rhombohedral NiZnSe₂ (R3̄m, #166); MACE-MPA-0 (machine-learned potential); K_0: 85 GPa